Within r2SCAN meta-GGA, cubic boron monoarsenide (BAs) in F-43m (under a constant hydrostatic pressure of 4 GPa, in shear on (111) along [11-2], other stresses relaxed, stress and strain counted from the hydrostatic state) is found to have a strain perpendicular to the slip plane at a shear strain of 21% of 0.8 %, a strain perpendicular to the slip plane at a shear strain of 24.5% of 0.9 %, a strain perpendicular to the slip plane at a shear strain of 28% of 0.9 %, a strain perpendicular to the slip plane at a shear strain of 31.5% of 0.9 %, a strain perpendicular to the slip plane at a shear strain of 35% of 0.9 % and a strain perpendicular to the slip plane at a shear strain of 38.5% of 0.9 %.
Within DFT-LDA, polar orthorhombic (Pca21) ZrO2 with Lu on 6.25% of the cation sites and compensating vacancies on 1.56% of the O sites (clamped to the polar phase's (111) plane at +2% biaxial strain, in its own lowest orientation, one quasi-random Zr30Lu2O63 cell) (remark: not checked against measurements) is found to have a smallest pseudocubic lattice constant of 5.065 Å, a length of the middle pseudocubic axis of 5.088 Å and a longest cell edge in the pseudocubic setting of 5.250 Å.
Within DFT (PBEsol), the band of the O-H stretch of OH bonded to Ge (one mode per cell) at the reacting site before the step Ge-O-H* + HfCl4 → Ge-O-HfCl3* + HCl (earlier: GeCl4 binds at O-H and loses Cl as HCl, then H2O replaces the grafted group's Cl with OH, releasing HCl (three times)) on hydroxylated α-cristobalite SiO2(101) (single silanols, 4.9 OH/nm²) (1.6 nm² cell) (remark: not checked against measurements) is found to have an IR intensity per cell from the dynamic dipole normal to the surface of 68 km/mol.
Within r2SCAN meta-GGA, a vacancy of Si next to interstitial H in beta-Si3N4 in P63/m (net spin 0 μB at charge -1 and 1 μB at charge -2, in a metastable form at charge -2) (remark: one charge is never the lowest (negative U); one vibration describes it poorly; from an extrapolated curve; such barriers missed their lab check, and real ones can be far lower) is found to have a classical thermal barrier for hole capture from the 1D configuration-coordinate model, starting charge state -2 of 0.01 eV and a Marcus barrier for hole capture in charge state -2 of 0.05 eV.
Within DD-r²SCAN, the Al_Zn–v_Zn complex in monoclinic indium gallium zinc oxide (InGaZnO4) in P2/m (with its cations ordered, net spin 1 μB at charge 0 and 0 μB at charge -1) (remark: one charge is never the lowest (negative U); the carrier changes its orbital on the way; such barriers missed their lab check, and real ones can be far lower) is found to have a classical electron capture barrier at charge 0 from the configuration coordinate diagram of 0.19 eV, a Marcus activation energy for electron capture by the defect in charge state 0 of 0.30 eV and a Marcus barrier for hole capture in charge state -1 of 0.01 eV.
Within r²SCAN on r²SCAN+rVV10 geometries, an N atom (in C6H18N3Ti; bonded to 2 C and Ti) of the adsorbed product of the step O-H* + Ti(NMe2)4 → O-Ti(NMe2)3* + HNMe2 on hydroxylated (111)-oriented slab of bixbyite Y2O3 with 3.1 bridged OH groups per nm² (coverage 0.52 per nm²) (remark: the product may have lower forms) is found to have a ground-state Bader charge of N of -1.27 e, a Bader charge of N with the core hole (hole charge included) of -1.19 e and a gain in QTAIM electron population of the adsorbate due to the core hole (exaggerates the charge transfer) of 0.20.
NiCp2 adsorbed on bare monoclinic HfO2(-111) (coverage 0.76 per nm², intact) was studied in r²SCAN+rVV10, where its surface deformation energy equals 0.21 eV, its adsorbate strain energy (distortion/interaction analysis) equals 0.03 eV, its interaction energy between the deformed adsorbate and the deformed surface equals -1.29 eV and its nonlocal correlation contribution to the adsorption energy (dispersion) equals -0.51 eV.
the splitting of the SiH-Si bond by OH⁻ at a (111)-type corner atom of a water-solvated ten-atom silicon cage with dangling bonds saturated by hydrogen (3 further explicit waters, etchant at 1 mol/L, associative path) was studied in ωB97M-V/C-PCM//B3LYP-D4 (remark: this method missed its lab check), where its largest free energy barrier at 25 °C measured from the reactants or any preceding minimum equals 54.5 kJ/mol and its lg(k/s⁻¹) per bond from Eyring theory at 25 °C and c(etchant) = 1 mol/L equals 3.3.